Simulation summary

formula  space group  system  theory  result
CsCuF3  C2/c  element: Cu  PBEsol+U+V  mean U_LR 8.01 eV; linear-response inter-site V averaged over the ligands 0.72 eV; d-projected weight at the valence-band maximum (VBM) within PBEsol+U+V 18 %
Ca2(BH4)3Cl  C2221  -  r2SCAN  calculated band gap 5.6 eV
Cu7O8  Fm-3m  -  r2SCAN  density 5.22 g/cm³; E_coh 3.99 eV per atom; electronic DOS g(EF) 0.35 per eV per atom
MgZnGeSe4  I-4  -  r²SCAN+rVV10  formation energy -0.8 eV per atom
MnThI6  C2/m  -  r²SCAN+U  largest local moment 4.53 μB; magnetization 0.00 T; energy advantage of parallel spin alignment over the best alternative arrangement -1 meV per magnetic atom
r-boron monosulfide  -  -  r²SCAN+rVV10  volume 14 A^3/atom
BaGa2Ge2  Cmcm  -  r2SCAN  calculated band gap 0.0 eV
LuZrCl7  C2/m  -  PBE  density 2.72 g/cm³; signed distance to the hull of all other phases (positive above) 4 meV/atom; E_coh 4.31 eV per atom
BaP2O6  I-42d  -  r2SCAN  net magnetic moment μ 0.0 μB per atom
Rb2TlInH4  Amm2  -  HSE06  formation energy -0.1 eV per atom
BaSnSiS4  Ama2  -  PBE  volume 28 A^3/atom
In3SbSeS2  P3m1  -  r²SCAN+rVV10  volume 29 A^3/atom